Simulation summary

Formula; Space group; Functional; Remark; Result
V2Co3Ru; Cmmm; r²SCAN; -; enthalpy of formation -0.08 eV atom⁻¹
KBaYSi2O7; P21/c; r²SCAN; -; "E_hull 0.0 meV atom⁻¹; cohesive energy 6.27 eV atom⁻¹; theoretical density 4.05 g cm⁻³"
BaMg6In6; Immm; r²SCAN; -; "ε2 at 0.5 eV excluding the intraband (Drude) term 129; ε2 at 0.75 eV excluding the intraband (Drude) term 84; ε2 at 1 eV excluding the intraband (Drude) term 55; ε2 at 1.25 eV excluding the intraband (Drude) term 42; ε2 at 1.5 eV excluding the intraband (Drude) term 34; ε2 at 2 eV excluding the intraband (Drude) term 28"
TlIn2GaSe4; I222; r2SCAN+rVV10; -; electron band mass 0.41 m_0
CaPd4Sn12; Im-3; r²SCAN; -; "EFG tensor eigenvalue Vzz for Ca 0.00 ×10²¹ V/m²; EFG tensor eigenvalue Vzz for Pd 1.35 ×10²¹ V/m²; quadrupole asymmetry parameter for palladium 0.00; Pd quadrupolar coupling magnitude 21.5 MHz; max. NQR freq. (Pd) 6.44 MHz; EFG tensor eigenvalue Vzz for Sn -7.93 ×10²¹ V/m²"
C40H24N2Ni2O10; P-1; r2SCAN+rVV10; -; "in-plane effective electron mass m*e,∥ 19 m_0; me* (DOS) 13 m_0; 300 K effective density of conduction-band states NC 1.2e+21 cm^-3; E(next same-spin CB) − E(lowest CB) 0.02 eV; valence band DOS mass 18 m_0; valence-band effective DOS at room temperature 2e+21 cm^-3"
LiTlRuBr6; P312; r2SCAN+rVV10; -; "average partial charge on lithium by Bader partitioning 0.90 e; average partial charge on thallium by Bader partitioning 0.74 e; average partial charge on ruthenium by Bader partitioning 1.09 e; average partial charge on bromine by Bader partitioning -0.46 e"
CaPd2In; P63/mmc; r²SCAN; -; "real permittivity ε′ at 633 nm -4.5; dielectric loss factor ε″ at 633 nm wavelength 7.5"
RhSF; P21/c; r2SCAN + spin-orbit coupling; -; electronic band gap at the r2SCAN+SOC level 0.70 eV
Sr2H2Po; I4/mmm; r2SCAN shifted to the HSE06 gap; -; "n(E ⊥ c) at 589 nm 2.60; refractive index nc at 589 nm 2.63"
Ca2Ir4GeSi3; P-4m2; r²SCAN; metallic, and in good metals electrons carry most of the heat; "ratio of bulk modulus to shear modulus 3.17; longitudinal wave velocity 4.85 km s⁻¹; transverse speed of sound 2.29 km s⁻¹; mean sound velocity vm 2.57 km s⁻¹; characteristic Debye temperature Θ 298 K; minimal lattice thermal conductivity (k_min) 0.79 W/mK"
Ti4OS8Cl6; C2/c; r2SCAN+rVV10; -; "me* (DOS) 7.7 m_0; 300 K effective density of conduction-band states NC 5.3e+20 cm^-3; energy separation to the next conduction band 0.00 eV; mh* 8.6 m_0; valence band DOS mass 9.4 m_0; valence-band effective DOS at room temperature 7.2e+20 cm^-3"
Pd3PtCu3; R-3; r²SCAN; -; "4d-projected local density of states at the Fermi level per eV per palladium atom 1.05; 5d-projected local density of states at the Fermi level per eV per platinum atom 1.18; 3d-projected local density of states at the Fermi level per eV per copper atom 0.31"
Sc2InAlC; P4/mmm; r²SCAN; -; "first-neighbor distance r(Al–C) 2.00 Å; first-neighbor distance r(Sc–C) 2.30 Å; first-neighbor distance r(Sc–In) 3.05 Å"
HfPd6Sb; P4/mmm; r²SCAN; -; bulk elastic modulus 175 GPa
Ta2CSe2; R-3m; r2SCAN+rVV10; -; "5d-projected local density of states at the Fermi level per eV per tantalum atom 0.28; 2p-projected local density of states at the Fermi level per eV per carbon atom 0.057; 4p-projected local density of states at the Fermi level per eV per selenium atom 0.13"
NiMn2SnO6; P1; r2SCAN+U; -; bulk elastic modulus 181 GPa
Na3Dy2SbTe6; C2/m; r2SCAN+rVV10 shifted to the HSE06 gap; -; "n∞ 2.96; ε∞ 8.75; index of refraction at 589 nm 3.58; long-wavelength Δn 0.266; birefringence at 589 nm 0.584; direct absorption edge (α = 1 μm⁻¹) 2.41 eV"
La5AsS4; I4/mmm; r2SCAN+rVV10; -; "unscreened free-carrier plasma energy ħω_p 4.78 eV; smallest principal Drude plasma energy ħω_p 4.44 eV; energy of the lowest plasmon mode 11.48 eV; plasmonic figure of merit −ε′/ε″ at 633 nm 0.04; solar absorptance αs (opaque) 47 %; visible light transmission (VLT) through a 10 nm film 74 %"
Ag2Fe2Cl7; P21; r2SCAN+U+rVV10; -; paramagnetic Curie–Weiss temperature -111 K
Ca8Mg2Ir; C2/m; r²SCAN; -; "ε2 at 0.5 eV excluding the intraband (Drude) term 86; ε2 at 0.75 eV excluding the intraband (Drude) term 43; ε2 at 1 eV excluding the intraband (Drude) term 23; ε2 at 1.25 eV excluding the intraband (Drude) term 15; ε2 at 1.5 eV excluding the intraband (Drude) term 9.9; ε2 at 2 eV excluding the intraband (Drude) term 6.7"
Rb2PdAuO4; Amm2; r²SCAN; -; "E_hull 37 meV atom⁻¹; cohesive energy 3.46 eV atom⁻¹; theoretical density 5.21 g cm⁻³; energy of formation including the spin-orbit interaction -0.924 eV atom⁻¹"
ScAs3O9; Cc; r²SCAN; -; ΔE(VB1–VB2) 0.00 eV
Sr3CrSb2O9; P-3m1; r2SCAN+U; -; enthalpy of formation -2.46 eV atom⁻¹
La4RhGa3; Pmm2; r²SCAN; -; "shortest Ga–Ga distance 2.63 Å; first-neighbor distance r(Rh–Ga) 2.68 Å; first-neighbor distance r(La–Rh) 2.78 Å; first-neighbor distance r(La–Ga) 3.14 Å"
Eu2F5; C2/c; r²SCAN; -; enthalpy of formation -4.19 eV atom⁻¹
Ba2YbOsO6; Fm-3m; r²SCAN; -; "first-neighbor distance r(Os–O) 1.96 Å; first-neighbor distance r(Yb–O) 2.20 Å; first-neighbor distance r(Ba–O) 2.94 Å"
La2Rh2Zn; P4/mbm; r²SCAN; -; "real permittivity ε′ at 633 nm 1.2; dielectric loss factor ε″ at 633 nm wavelength 23"
La4Rh7Ga6; Im-3m; r²SCAN; -; "first-neighbor distance r(Rh–Ga) 2.60 Å; first-neighbor distance r(La–Rh) 3.05 Å"
CeBr2Cl; P21/m; r2SCAN+U shifted to the HSE06 gap; -; "n∞ 1.88; ε∞ 3.53; index of refraction at 589 nm 1.91; long-wavelength Δn 0.061; birefringence at 589 nm 0.066; Abbe coefficient 41"
AcS; Fm-3m; r2SCAN+rVV10; -; "real permittivity ε′ at 633 nm -5.3; dielectric loss factor ε″ at 633 nm wavelength 1.7"
NiRu4Ir4; I4/mmm; r²SCAN; -; "average partial charge on nickel by Bader partitioning 0.20 e; average partial charge on ruthenium by Bader partitioning 0.21 e; average partial charge on iridium by Bader partitioning -0.26 e"